Calculated properties

r2SCAN run on HfTaTi₂N₄ [Pmm2, no. 25] finished: N(E) within ~0.2 eV of E_F = 0.418 states/eV per atom
r2SCAN+D3(BJ) run on TaN2F4 [P-1], on the lattice of VN2F4 finished: N(E) within ~0.2 eV of E_F = 0.064 states/eV per atom
MS-B86bl run on SrCa₂Au₃ [P4/mmm, no. 123] finished: N(E) within ~0.2 eV of E_F = 0.687 states/eV per atom
PBEsol run on Sc2YN3 [P-3m1] finished: N(E) within ~0.2 eV of E_F = 0.029 states/eV per atom, Voigt–Reuss–Hill shear modulus = 146.2 GPa, Young's modulus (Voigt–Reuss–Hill average) = 350.9 GPa, C11 = 385.6 GPa, C12 = 99.75 GPa, C13 = 96.32 GPa
optB86b-vdW run on PtFe2Ni [R-3m] finished: N(E) within ~0.2 eV of E_F = 0.979 states/eV per atom, average electron speed at the Fermi level = 3.265 10⁵ m/s, spin polarization near the Fermi level = -64.41 %, largest on-site spin moment = 2.718 μB
TM run on B2 VRu finished: N(E) within ~0.2 eV of E_F = 1.617 states/eV per atom, average electron speed at the Fermi level = 3.040 10⁵ m/s
LDA run on Ge₂Si₂C [R3m, no. 160], +2.4% (0001) biaxial strain finished: N(E) within ~0.2 eV of E_F = 0.098 states/eV per atom, strain energy = 11.39 meV atom⁻¹, half-trace of the in-plane stress tensor (compression negative) = 4.762 GPa
PBEsol run on Ti3InSi2 [P4/mmm] finished: N(E) within ~0.2 eV of E_F = 0.652 states/eV per atom, C11 = 229.0 GPa, C12 = 56.19 GPa, C13 = 97.69 GPa, C33 = 217.9 GPa, C44 = 74.48 GPa